Computed values

* triclinic As2Te2S (P-1), hole transport: r²SCAN+SOC (remark: The undoped crystal's own electrons and holes change the coefficient by 10 μV/K or more up to 10¹⁹ per cm³ at 600 K and up to 10²⁰ at 900 K, and the second set's often at heavier doping and lower temperature too. Those values, of which some even have their sign reversed, hang on the gap, and on giving electrons and holes the same relaxation time. r2SCAN usually makes a gap too narrow. HSE06 gives these bands a gap of 0.74 eV) (PF/τ)_max (300 K) 6.2 ×10¹⁰ W/(m K² s), (PF/τ)_max (600 K) 14 ×10¹⁰ W/(m K² s), (PF/τ)_max (900 K) 21 ×10¹⁰ W/(m K² s)
* tetragonal BiCa4AsO (I4mm), hole transport: r²SCAN+SOC (PF/τ)_max (300 K) 3.7 ×10¹⁰ W/(m K² s), (PF/τ)_max (600 K) 10 ×10¹⁰ W/(m K² s), (PF/τ)_max (900 K) 20 ×10¹⁰ W/(m K² s)
* NaBa3TaO6 (R-3c), electrons: r²SCAN+SOC (PF/τ)_max (300 K) 14 ×10¹⁰ W/(m K² s), (PF/τ)_max (600 K) 27 ×10¹⁰ W/(m K² s), (PF/τ)_max (900 K) 32 ×10¹⁰ W/(m K² s)
* CaCu2O4 (Pmna), electrons: r²SCAN+SOC (remark: The undoped crystal's own electrons and holes change the coefficient by 10 μV/K or more up to 10¹⁸ per cm³ at 900 K, and the second set's often at heavier doping and lower temperature too. Those values hang on the gap, and on giving electrons and holes the same relaxation time. r2SCAN usually makes a gap too narrow. HSE06 gives these bands a gap of 2.52 eV) (PF/τ)_max (300 K) 25 ×10¹⁰ W/(m K² s), (PF/τ)_max (600 K) 48 ×10¹⁰ W/(m K² s), (PF/τ)_max (900 K) 58 ×10¹⁰ W/(m K² s)
* brannerite-type ZnV2O6 (C2/m), holes: HSE06+SOC (PF/τ)_max (300 K) 13 ×10¹⁰ W/(m K² s), (PF/τ)_max (600 K) 31 ×10¹⁰ W/(m K² s), (PF/τ)_max (900 K) 44 ×10¹⁰ W/(m K² s)
* triclinic SnZnCu2SeS3 (P1), hole transport: r²SCAN+SOC (remark: The undoped crystal's own electrons and holes change the coefficient by 10 μV/K or more up to 10¹⁹ per cm³ at 600 K and up to 10¹⁹ at 900 K, and the second set's often at heavier doping and lower temperature too. Those values, of which some even have their sign reversed, hang on the gap, and on giving electrons and holes the same relaxation time. r2SCAN usually makes a gap too narrow. HSE06 gives these bands a gap of 1.16 eV) (PF/τ)_max (300 K, abs(S) ≥ 100 μV/K) 16 ×10¹⁰ W/(m K² s)
* rhombohedral CaBa2C6O6N6 (R-3), electron carriers: HSE06+SOC (PF/τ)_max (300 K) 18 ×10¹⁰ W/(m K² s), (PF/τ)_max (600 K) 22 ×10¹⁰ W/(m K² s), (PF/τ)_max (900 K) 23 ×10¹⁰ W/(m K² s)
* orthorhombic IrAsSe (Pca2_1), hole transport: HSE06+SOC (PF/τ)_max (300 K) 26 ×10¹⁰ W/(m K² s), (PF/τ)_max (600 K) 52 ×10¹⁰ W/(m K² s), (PF/τ)_max (900 K) 71 ×10¹⁰ W/(m K² s)
* orthorhombic Mg2CuLaS4 (Cmcm), hole transport: HSE06+SOC (PF/τ)_max (300 K) 7.7 ×10¹⁰ W/(m K² s), (PF/τ)_max (600 K) 18 ×10¹⁰ W/(m K² s), (PF/τ)_max (900 K) 30 ×10¹⁰ W/(m K² s)
* rhombohedral K4RuN6O12 (R-3), electron carriers: HSE06+SOC (remark: The electrons are so heavy that they may hop rather than move in bands, which the calculation assumes) (PF/τ)_max (300 K) 6.3 ×10¹⁰ W/(m K² s), (PF/τ)_max (600 K) 6.3 ×10¹⁰ W/(m K² s), (PF/τ)_max (900 K) 5.0 ×10¹⁰ W/(m K² s)
* monoclinic SrGe3S4 (Pm), electron carriers: HSE06+SOC (PF/τ)_max (300 K) 5.1 ×10¹⁰ W/(m K² s), (PF/τ)_max (600 K) 10 ×10¹⁰ W/(m K² s), (PF/τ)_max (900 K) 15 ×10¹⁰ W/(m K² s)
* orthorhombic TiSrO3 (Imma), electron carriers: HSE06+SOC (PF/τ)_max (300 K, abs(S) ≥ 100 μV/K) 24 ×10¹⁰ W/(m K² s)